First-principles data

crystal	space group	system	theory	remark	calculated Eg (direct) [eV]	experimental value
Mg₃Cd₂ZnTe₆	P3m1, no. 156	-	HISS	-	2.271	-
Sr₃Lu₂O₅Te	P4/mmm, no. 123	-	PBEsol	-	2.248	-
PtPdSe₄	P2₁/c, no. 14	-	M06-2X	-	3.918	-
SrLu₂Se₄	Fd3̄m, no. 227	-	HSE06	-	3.323	-
Fr2AgAsCl6	Fm-3m	-	r2SCAN	-	2.604	-
wurtzite magnesium telluride	-	[112̄0] axis strained by -3%, remaining dimensions unchanged	LAK	-	3.263	unstrained MgTe (β, wurtzite, P63mc): band gap 3.49 eV (direct)
HgZn₂S₂Te	Imm2, no. 44	-	PBEsol	doubtful: the gap is so narrow that the bands may be crossed or inverted	0.084	-
MgZnTe₂	R3m, no. 160	(0001)-plane biaxial strain: +1.5%	HSE06	-	2.103	-